Simulation summary

Compound  Symmetry  Theory  Result
NbCu₃Te₂S₂  Cmm2, no. 35  DFT (r2SCAN)  rms displacement of Cu along the a axis at 298 K 0.113 Å; u_rms(Cu) along b at 298 K 0.121 Å; Cu c-axis RMS displacement at 298 K 0.118 Å; rms displacement of Nb along the a axis at 298 K 0.076 Å; u_rms(Nb) along b at 298 K 0.082 Å; Nb c-axis RMS displacement at 298 K 0.082 Å
VSrHO₂  P4/mmm, no. 123  DFT (r2SCAN)  Sr c-axis RMS displacement at 298 K 0.075 Å; u_rms of Sr perpendicular to c at 298 K 0.077 Å; V c-axis RMS displacement at 298 K 0.062 Å; u_rms of V perpendicular to c at 298 K 0.055 Å; O c-axis RMS displacement at 298 K 0.093 Å; u_rms of O perpendicular to c at 298 K 0.070 Å
iron(III) bromide  R3̄, no. 148  r²SCAN+U+rVV10  Fe c-axis RMS displacement at 298 K 0.140 Å; u_rms of Fe perpendicular to c at 298 K 0.119 Å; Br c-axis RMS displacement at 298 K 0.141 Å; u_rms of Br perpendicular to c at 298 K 0.132 Å
cesium uranyl chloride  C2/m, no. 12  r²SCAN+rVV10  rms displacement of Cs along the a axis at 298 K 0.151 Å; u_rms(Cs) along b at 298 K 0.186 Å; Cs c-axis RMS displacement at 298 K 0.159 Å; rms displacement of U along the a axis at 298 K 0.130 Å; u_rms(U) along b at 298 K 0.142 Å; U c-axis RMS displacement at 298 K 0.136 Å
NaNbS2  P63/mmc  DFT (r2SCAN)  Na c-axis RMS displacement at 298 K 0.096 Å; u_rms of Na perpendicular to c at 298 K 0.112 Å; Nb c-axis RMS displacement at 298 K 0.063 Å; u_rms of Nb perpendicular to c at 298 K 0.061 Å; S c-axis RMS displacement at 298 K 0.071 Å; u_rms of S perpendicular to c at 298 K 0.073 Å
atacamite copper oxychloride  -  DFT (r2SCAN)  rms displacement of Cu along the a axis at 298 K 0.096 Å; u_rms(Cu) along b at 298 K 0.092 Å; Cu c-axis RMS displacement at 298 K 0.104 Å; rms displacement of O along the a axis at 298 K 0.102 Å; u_rms(O) along b at 298 K 0.093 Å; O c-axis RMS displacement at 298 K 0.112 Å
Sc₄N₂S₃  C2/m, no. 12  DFT (r2SCAN)  rms displacement of S along the a axis at 298 K 0.077 Å; u_rms(S) along b at 298 K 0.071 Å; S c-axis RMS displacement at 298 K 0.082 Å
SnFe₂LaO₆  P1, no. 1  r²SCAN+U  rms displacement of La along the a axis at 298 K 0.080 Å; u_rms(La) along b at 298 K 0.083 Å; La c-axis RMS displacement at 298 K 0.086 Å; rms displacement of Fe along the a axis at 298 K 0.071 Å; u_rms(Fe) along b at 298 K 0.073 Å; Fe c-axis RMS displacement at 298 K 0.077 Å
Rb₂(NH₃)₂C₂  C2/m, no. 12  DFT (r2SCAN)  rms displacement of Rb along the a axis at 298 K 0.199 Å; u_rms(Rb) along b at 298 K 0.159 Å; Rb c-axis RMS displacement at 298 K 0.163 Å; rms displacement of C along the a axis at 298 K 0.195 Å; u_rms(C) along b at 298 K 0.172 Å; C c-axis RMS displacement at 298 K 0.167 Å
C₂H₃BF₄LiN  P2₁/c, no. 14  r²SCAN+rVV10  rms displacement of H along the a axis at 298 K 0.316 Å; u_rms(H) along b at 298 K 0.302 Å; H c-axis RMS displacement at 298 K 0.320 Å; rms displacement of F along the a axis at 298 K 0.210 Å; u_rms(F) along b at 298 K 0.226 Å; F c-axis RMS displacement at 298 K 0.212 Å
Dy2Zn(SO4)2(TeO3)2  P-1  DFT (r2SCAN)  rms displacement of Te along the a axis at 298 K 0.076 Å; u_rms(Te) along b at 298 K 0.084 Å; Te c-axis RMS displacement at 298 K 0.079 Å; rms displacement of S along the a axis at 298 K 0.090 Å; u_rms(S) along b at 298 K 0.078 Å; S c-axis RMS displacement at 298 K 0.076 Å
dysprosium tungstate  C2/c, no. 15  DFT (r2SCAN)  rms displacement of Dy along the a axis at 298 K 0.071 Å; u_rms(Dy) along b at 298 K 0.072 Å; Dy c-axis RMS displacement at 298 K 0.070 Å; rms displacement of W along the a axis at 298 K 0.072 Å; u_rms(W) along b at 298 K 0.079 Å; W c-axis RMS displacement at 298 K 0.080 Å
Na3Y3(BO3)4  P63mc  DFT (r2SCAN)  O c-axis RMS displacement at 298 K 0.107 Å; u_rms of O perpendicular to c at 298 K 0.103 Å
AlNdGe₂O₇  P2₁/c, no. 14  DFT (r2SCAN)  rms displacement of Ge along the a axis at 298 K 0.064 Å; u_rms(Ge) along b at 298 K 0.054 Å; Ge c-axis RMS displacement at 298 K 0.065 Å; rms displacement of O along the a axis at 298 K 0.091 Å; u_rms(O) along b at 298 K 0.074 Å; O c-axis RMS displacement at 298 K 0.087 Å
Bi₂ZnMg₂  Ibam, no. 72  r²SCAN+rVV10  rms displacement of Bi along the a axis at 298 K 0.138 Å; u_rms(Bi) along b at 298 K 0.119 Å; Bi c-axis RMS displacement at 298 K 0.128 Å
PtMgBa₃O₆  R3̄c, no. 167  DFT (r2SCAN)  O c-axis RMS displacement at 298 K 0.085 Å; u_rms of O perpendicular to c at 298 K 0.087 Å
NaSr2IO6  P21/c  DFT (r2SCAN)  rms displacement of Na along the a axis at 298 K 0.092 Å; u_rms(Na) along b at 298 K 0.092 Å; Na c-axis RMS displacement at 298 K 0.091 Å; rms displacement of Sr along the a axis at 298 K 0.091 Å; u_rms(Sr) along b at 298 K 0.095 Å; Sr c-axis RMS displacement at 298 K 0.090 Å
La2CrO6  C2/c  DFT (r2SCAN)  rms displacement of O along the a axis at 298 K 0.113 Å; u_rms(O) along b at 298 K 0.114 Å; O c-axis RMS displacement at 298 K 0.102 Å
SnRhTi  Cm, no. 8  DFT (r2SCAN)  rms displacement of Ti along the a axis at 298 K 0.073 Å; u_rms(Ti) along b at 298 K 0.073 Å; Ti c-axis RMS displacement at 298 K 0.076 Å; rms displacement of Rh along the a axis at 298 K 0.069 Å; u_rms(Rh) along b at 298 K 0.072 Å; Rh c-axis RMS displacement at 298 K 0.069 Å
EuB4O7  Pmn21  DFT (r2SCAN)  rms displacement of O along the a axis at 298 K 0.061 Å; u_rms(O) along b at 298 K 0.064 Å; O c-axis RMS displacement at 298 K 0.062 Å
CoZnF₄  P2₁/c, no. 14  r²SCAN+U  rms displacement of F along the a axis at 298 K 0.108 Å; u_rms(F) along b at 298 K 0.114 Å; F c-axis RMS displacement at 298 K 0.107 Å
cesium uranyl bromide  P2₁/c, no. 14  r²SCAN+rVV10  rms displacement of Cs along the a axis at 298 K 0.179 Å; u_rms(Cs) along b at 298 K 0.187 Å; Cs c-axis RMS displacement at 298 K 0.164 Å; rms displacement of U along the a axis at 298 K 0.146 Å; u_rms(U) along b at 298 K 0.149 Å; U c-axis RMS displacement at 298 K 0.133 Å
KZnCO₃F  P6̄c2, no. 188  DFT (r2SCAN)  O c-axis RMS displacement at 298 K 0.145 Å; u_rms of O perpendicular to c at 298 K 0.093 Å; F c-axis RMS displacement at 298 K 0.099 Å; u_rms of F perpendicular to c at 298 K 0.168 Å
La3(TeO6)(BO3)  P63  DFT (r2SCAN)  La c-axis RMS displacement at 298 K 0.069 Å; u_rms of La perpendicular to c at 298 K 0.072 Å; B c-axis RMS displacement at 298 K 0.077 Å; u_rms of B perpendicular to c at 298 K 0.076 Å; Te c-axis RMS displacement at 298 K 0.061 Å; u_rms of Te perpendicular to c at 298 K 0.063 Å